Calculated properties

When a surface W atom (bonded to 10 W, and to Mo of the adsorbate; level with the adsorbate-free surface's top heavy atom) beside reacted MoF6 (split into F4Mo (on W) and 2 × F (on W)) on bare W(110) (coverage 0.88 per nm²) is calculated with r2SCAN+rVV10 (remark: other products may be lower), the shortest bond length W-W is 2.67 Å, the longest bond length W-W is 3.26 Å and the bond length W-Mo (to the adsorbate) is 2.49 Å.